Calculated properties

(110) face of tungsten with a half monolayer of atomic oxygen adsorbed in threefold hollow positions (2×1 periodicity), reaction Ru(EtCp)2 → C14H17Ru* + H* (by C-H scission, with the H going to the surface's O; Ru(EtCp)2 = bis(ethylcyclopentadienyl)ruthenium), 1.13 nm² cell, gas at 10 Pa by transition-state theory on r2SCAN+rVV10 (remark: this method missed its lab check on sticking probabilities; with estimated vibrations) -> log10 of the first-order pre-exponential factor for reaction of the adsorbed species in s⁻¹ at 250 °C 12.4, base-10 logarithm of the unimolecular rate constant from the adsorbed state in s⁻¹ at 250 °C 9.0
NH/TiN(111) (1 ML, adsorbed at the next-layer N sites), reaction N-H* + HfCp(NMe2)3 → N-Hf(NMe2)3* + CpH (HfCp(NMe2)3 = (cyclopentadienyl)tris(dimethylamido)hafnium), 0.93 nm² cell, gas at 10 Pa by transition-state theory on r2SCAN+rVV10 (remark: this method missed its lab check on sticking probabilities; crowded by its periodic images; with estimated vibrations) -> log10 of the first-order pre-exponential factor for reaction of the adsorbed species in s⁻¹ at 250 °C 9.9, base-10 logarithm of the unimolecular rate constant from the adsorbed state in s⁻¹ at 250 °C -11.7
disordered RuO$_{2}$ adlayer on Ru(0001) with surface OH coverage of 3.8 per nm² (model of native RuOx on Ru), reaction Ru(EtCp)2 → C14H17Ru* + H* (by C-H scission, on the surface's metal atoms; Ru(EtCp)2 = bis(ethylcyclopentadienyl)ruthenium) at a full inhibitor layer of (dimethylamino)trimethylsilane (bound by SiMe3(NMe2) + H* → SiC3H9* + C2H7N; 2.5 per nm²), less one molecule per cell,, 1.57 nm² cell, gas at 10 Pa by transition-state theory on r2SCAN+rVV10 (remark: not checked against measurements; from a constrained structure, not a true saddle; one patch of a glass that a learned potential made; with estimated vibrations) -> log10 of the first-order pre-exponential factor for reaction of the adsorbed species in s⁻¹ at 250 °C 13.5, base-10 logarithm of the unimolecular rate constant from the adsorbed state in s⁻¹ at 250 °C 7.1, log10 of forward reaction events per site per second at 250 °C, disregarding the reverse reaction 0.6
a-HfO$_{2}$ with an OH site density of 6.7 sites/nm², reaction HfCl4 → HfCl3* + Cl* at a full inhibitor layer of 1,2-ethanedithiol (bound by ethanedithiol + OH* → C2H5S2* + H2O; 3.3 per nm²), less one molecule per cell,, 1.19 nm² cell, gas at 10 Pa by transition-state theory on r2SCAN+rVV10 (remark: not checked against measurements; from a constrained structure, not a true saddle; one patch of a glass that a learned potential made; the inhibitors move aside, over an unknown barrier; the top may be a constrained point on the way into the layer; with estimated vibrations) -> log10 of the first-order pre-exponential factor for reaction of the adsorbed species in s⁻¹ at 250 °C 13.1, base-10 logarithm of the unimolecular rate constant from the adsorbed state in s⁻¹ at 250 °C 8.2